Calculated properties

DFT-PBEsol run on Fe₃MnNi₁₂ (P4/mmm, No. 123), (001) plane strained biaxially by +1.6%, remaining dimensions unchanged finished: average nearest-neighbor distance = 2.480 angstrom, minimum distance from Ni to its nearest neighbors = 2.466 angstrom, maximum first-shell Ni–neighbour separation r_max = 2.519 angstrom
rev-vdW-DF2 run on PdTe₄Ti (P-3m1, No. 164), keeping the HfPdTe₄ lattice finished: average nearest-neighbor distance = 2.761 angstrom, mean distance d_avg of the 6 nearest atoms from the Ti site = 2.824 angstrom
DFT-PBEsol run on MoSTe, sheet finished: average nearest-neighbor distance = 2.516 angstrom, vertical distance between the top and bottom atoms = 3.972 angstrom, lattice constant a = 3.249 angstrom, b lattice parameter = 5.588 angstrom, mean first-shell distance ⟨R⟩ for the Mo site = 2.414 angstrom
DFT-PBE run on GeSi₁₁ (Cm, No. 8), keeping the SnSi₁₁ lattice finished: average nearest-neighbor distance = 2.402 angstrom, mean distance d_avg of the 4 nearest atoms from the Ge site = 2.441 angstrom